First-principles data

Formula & Symmetry & Theory & Electron density-of-states effective mass [mₑ] & Conduction band effective density of states Nc at 300 K [cm⁻³] & Splitting between the lowest and second-lowest conduction bands [eV] & mh* [mₑ] & Density of states effective mass of holes [mₑ] & Valence band effective density of states Nv at 300 K [cm⁻³] \\
\hline
orthorhombic CsVO3 & Pbcm & r²SCAN & 9.3 & 7.1e+20 & 0.00 & 8.7 & 15 & 1.5e+21 \\